formula, space group, theory, remark, result
Sc2Al, P63/mmc, r²SCAN, the magnetic order is undecided, net magnetic moment μ 0.3 μ_B/atom
ZnLi₂O₂, "P4₂/nmc, No. 137", r²SCANh, -, calculated min. direct gap 4.05 eV; density 3.88 g/cm3; energy relative to the most stable decomposition products 44 meV per atom